Simulation summary

OH-terminated amorphous HfO<sub>2</sub> (6.7 OH nm⁻²), reaction C4H11O3Si* + H2O → Si(nBu)(OH)3 + OH* at a full inhibitor layer of butyltrihydroxysilane (bound by Si(nBu)(OH)3 + OH* → SiC4H11O3* + H2O; 4.2 per nm²), 1.19 nm² cell by optB88-vdW//r²SCAN+rVV10 (remark: r2SCAN+rVV10 missed its lab check on layers' densities and losses; a higher saddle may lie on the way; a lower path may exist; one patch of a glass that a learned potential made; the reference surface relaxed to a lower form) -> energy barrier with respect to the adsorbed state 1.04 eV, transition-state energy referenced to the reactants at infinite separation 0.15 eV
bare TiN(100), reaction [C6H6O3P]* + Ru(tmm)(CO)3 → [C6H6O3P]Ru(tmm)(CO)2* + CO (Ru(tmm)(CO)3 = tricarbonyl(trimethylenemethane)ruthenium) at a full inhibitor layer of phenylphosphonic acid (bound by PhPO3H2 → PC6H6O3* + ½ H2; 4.5 per nm²), 1.78 nm² cell by r²SCAN+rVV10 (remark: not checked against measurements; from a constrained structure, not a true saddle; its electronic state is in doubt) -> energy barrier with respect to the adsorbed state 5.66 eV